crystal; symmetry; case; functional; remark; density of states within about 0.2 eV of the Fermi level [states/eV per atom]
(11-20) Fe1 La1 Si2 surface; No. 166; film thickness 5.9 Å; GGA-PBEsol; doubtful; 1.034
SrAgZn2In; Imm2; (100) surface, 8.7 Å film; GGA-PBEsol; -; 0.603
(1 0 1) Cu2 Mo1 Ti3 surface; No. 123; film thickness 11.8 Å; GGA-PBEsol; -; 1.265
Au1 In2 Ni1; -; (11-20) slab, slab thickness of about 8 Å; MGGAC; -; 0.404